[DD-r²SCANH] Sr2InGa3S8 (P222): calculated bandgap energy = 4.4 eV
[HISS] (100)-oriented La2YNi2B2N3 surface (I4/mmm), thickness t = 7.3 Å: calculated bandgap energy = 0.0 eV
[r2SCAN] K2LiInAs2 (Cmce): calculated bandgap energy = 1.1 eV
[HSE06] (110)-oriented Pd5Al6 surface (C2/m), thickness t = 11.0 Å: calculated bandgap energy = 0.0 eV
[r2SCAN] Hf2PtNiSi2 (R3m): calculated bandgap energy = 1.0 eV
[r²SCAN+rVV10] (010)-oriented Co2P2O7 surface (P21/c), thickness t = 9.7 Å (remark: not the ground state): calculated bandgap energy = 1.6 eV
[HISS] (110)-oriented YbHg surface (Pm-3m), thickness t = 15.6 Å: calculated bandgap energy = 0.0 eV
[BEEF-vdW] BaIrRhSi2 (I-4m2): calculated bandgap energy = 0.0 eV
[HISS] (010)-oriented TiCoNi4Al4 surface (Cm), thickness t = 6.1 Å: calculated bandgap energy = 0.0 eV
[HSE06] CdS (R3m): calculated bandgap energy = 2.1 eV; vs measured: CdS (hexagonal (greenockite)): band gap 2.42 eV (direct)
[PBEsol] YbPb (P4/mmm), (101) surface, 13.8 Å film: calculated bandgap energy = 0.0 eV
[HSE06] (100)-oriented InGaSSe surface (Pmn21), thickness t = 3.9 Å: calculated bandgap energy = 1.8 eV
[HSEsol+SOC] Cs2GeF2Cl4 (I4/mmm), (100) surface, 3.5 Å film: calculated bandgap energy = 5.1 eV
[PBEsol] Sr4PbTe5 (I4/mmm): calculated bandgap energy = 1.3 eV
[HSE06] AcZnPO (P4/nmm), (100) surface, 6.1 Å film: calculated bandgap energy = 1.4 eV
[HSE06] (100)-oriented NbW2 surface (Cmmm), thickness t = 9.5 Å: calculated bandgap energy = 0.0 eV
[r²SCAN+SOC] BaSrZn2Sn2 (P-3m1): calculated bandgap energy = 0.0 eV
[HSE06] (001)-oriented MnPt6Ni5 surface (P2/m), thickness t = 12.9 Å: calculated bandgap energy = 0.0 eV
[r²SCAN+SOC] (101)-oriented Sc2Sb surface (P4/nmm), thickness t = 14.7 Å: calculated bandgap energy = 0.0 eV
[WC] VRhSb (F-43m), (110) surface, 10.6 Å film: calculated bandgap energy = 0.0 eV
[r²SCAN+D3(BJ)-ATM] (100)-oriented HfGeO4 surface (P4/nbm), thickness t = 5.1 Å: calculated bandgap energy = 4.1 eV
[HSE06] (001)-oriented Pd2Ni surface (Immm), thickness t = 12.2 Å: calculated bandgap energy = 0.0 eV
[HLE17] BiNbO4 (Cmc21): calculated bandgap energy = 2.5 eV; vs measured: BiNbO4 (phase not stated): band gap 3.5 eV
[HSE12s] Ga2Al5N7 (C2/m), (100) surface, 9.1 Å film (remark: doubtful: the cells may differ in a second way, such as a distortion that only some of them made, so their differences needn't come from the stated change): calculated bandgap energy = 3.2 eV